At the rigid-ion Morse (force field) level, Zr2TiSiO8 in Imm2 shows a frequency of the lowest Γ-point optical mode (negative values denote imaginary frequencies) of -167.4 cm⁻¹.